Simulation summary

Compound, Symmetry, Case, Method, Remark, Result, experiment
AsVSe4, P-6m2, -, PBE+D3(BJ), -, density of electronic states g(E) within roughly 0.2 eV on either side of the Fermi level 0.349 states/eV per atom; spin polarisation in the vicinity of the Fermi level -24.16 %; maximum local spin moment 0.939 Bohr magnetons, -
SnCdSe2, R-3m, -, DFT (PBEsol), -, calculated bandgap 0.0 eV, -
Co4N, Pm-3m, no spin, vdW-DF-cx, -, cell volume per atom 10 A^3/atom, -
AlB2P2Sb, P3m1, external pressure of 10 GPa, DFT (PBE), without LO-TO splitting, highest phonon wavenumber at q = 0 (without LO–TO splitting) 766 cm^-1, -
Al4C2Sn, R3m, -, r2SCAN meta-GGA, -, ΔEf 0.0 eV per atom, -
Ba3Ru2SnO9, Cmmm, -, DFT (PBE), -, density of electronic states g(E) within roughly 0.4 eV on either side of the Fermi level 0.342 states/eV per atom; spin polarisation in the vicinity of the Fermi level -18.29 %, -
CaSrF4, R-3m, -, optB88-vdW, -, calculated minimum vertical band gap 7.055 eV, -
Al5P4As, R3m, on the lattice of Ga5P4As, B3LYP, -, calculated minimum vertical band gap 3.571 eV, -
Ga6PAs2Sb3, Pm, constrained to the In6PAs2Sb3 lattice, DFT (PBEsol), -, B0 18 GPa, -
tetragonal PbTiO3, -, "(001) plane strained biaxially by -3.6%, remaining dimensions unchanged", DFT (PBEsol), -, strain-induced change in total energy 42.50 meV atom⁻¹; mean in-plane stress σ∥ (positive = tensile) -16.02 GPa, -
PdAuSn8, C222, +3% isotropic strain within the (100) plane, r2SCAN+rVV10, doubtful, density of electronic states g(E) within roughly 0.2 eV on either side of the Fermi level 0.396 states/eV per atom, -
Mo2TiS6, C2/m, on the lattice of Hf2TiS6, rev-vdW-DF2, -, density of electronic states g(E) within roughly 0.2 eV on either side of the Fermi level 0.401 states/eV per atom, -
HfTiO4, Pmmm, -, r2SCAN meta-GGA, doubtful, me* 1.05 m0, -
Hg2SSe, P-4m2, -, DFT (PBE), -, calculated bandgap 0.0 eV, -
TiVO4, I-4m2, +2% isotropic strain within the (110) plane, PBEsol+U, -, density of electronic states g(E) within roughly 0.2 eV on either side of the Fermi level 0.556 states/eV per atom; spin polarisation in the vicinity of the Fermi level 100 %; maximum local spin moment 1.123 Bohr magnetons, -
B1 RbCl, -, -, GW (G0W0 from PBE), -, calculated bandgap 7.8 eV, band gap = 8.29 eV
LiBiZr2O6, P4/mmm, -, SevenNet-l3i5 (machine-learned potential), -, ΔEf -2.4 eV per atom, -
ScPS4, I-4, -, AM05, -, me* 1.49 m0, -
K4Cr2O5, C2/c, -, PBE+U, -, cell volume per atom 19 A^3/atom, -
MgZnSe2, Fd-3m, -, PET-OMat-S (machine-learned potential), -, Γ-point frequency of the computational cell's topmost phonon branch 270.9 cm^-1; energy per atom referenced to the R-3m atomic arrangement 0.005 meV atom⁻¹, -
NiSi, Pmmn, +0.5% uniaxial strain along [010], DFT (PBEsol), -, longest Si bond length in the first coordination shell 2.370 Å, -
GeSi5, Pmma, external pressure of 3 GPa, Tersoff (force field), -, cell volume per atom 20 A^3/atom, -
Hf3Au4, R-3, -, optB86b-vdW, doubtful: it includes the strain energy of another functional's geometry, ΔEf -0.5 eV per atom, -
monoclinic Na2CO3, -, +1.2% isotropic strain within the (001) plane, DFT (PBE), -, calculated minimum vertical band gap 3.860 eV, -